DFT results

orthorhombic Co3Rh (Cmmm) was studied in MACE-MPA-0 (machine-learned potential), where its lowest optical phonon frequency at Γ (imaginary shown as negative) equals 77.07 cm^-1.
rock salt tin antimonide (Fm-3m) (biaxially strained by +2.4% in the (001) plane) was studied in PBE+D3(BJ), where its lowest optical phonon frequency at Γ (imaginary shown as negative) equals 47.84 cm^-1.
Within DFT-PBEsol, Ruddlesden-Popper strontium orthostannate (I4/mmm) is found to have a lowest optical phonon frequency at Γ (imaginary shown as negative) of 81.20 cm^-1, a mean clamped-ion dielectric constant of 3.973, a direction-averaged n(0) of 1.993 and a n_e − n_o of 0.024.
Ca4PBiO (I4mm) (+0.5% biaxial strain in the (100) plane) was studied in PET-MAD-S 1.6 (machine-learned potential), where its lowest optical phonon frequency at Γ (imaginary shown as negative) equals 80.42 cm^-1.
tetragonal niobium arsenide (I41md) (biaxially strained by +1.2% in the (001) plane) was studied in CHGNet 0.3.0 (machine-learned potential), where its lowest optical phonon frequency at Γ (imaginary shown as negative) equals 74.18 cm^-1.
tetragonal CrN3Nb2 (I4/mmm) was studied in MACE-MPA-0 (machine-learned potential) (remark: not the ground state), where its lowest optical phonon frequency at Γ (imaginary shown as negative) equals 46.84 cm^-1.
Mg4SnSiO8 (P3m1) was studied in DFT-PBEsol, where its lowest optical phonon frequency at Γ (imaginary shown as negative) equals 97.54 cm^-1, its mean clamped-ion dielectric constant equals 3.242, its direction-averaged n(0) equals 1.801 and its n_e − n_o equals 0.064.
Within DFT-PBEsol, chalcopyrite AgInSe2 (I-42d) (-2% biaxial strain in the (001) plane) is found to have a lowest optical phonon frequency at Γ (imaginary shown as negative) of 24.99 cm^-1.